DFT-r2SCAN run on Si (space group No. 227), Zn_Si at the extrinsic Frank partial, Burgers vector 1/3⟨111⟩, line along ⟨110⟩, fault plane (111), core structure: 5/7 ring, with every atom fourfold, one defect per 15.4 Å of line finished: distance between Zn and its closest neighboring atom at the core, charge 0 = 2.39 Å, Loewdin partial charge of the zinc atom at the dislocation core, for overall defect charge 0 = 1.14 e, distance r from the core center, most stable site, charge state 0 = 2.4 Å, Voronoi excess volume, before segregation, of its most favourable core site at charge 0 = 5.0 %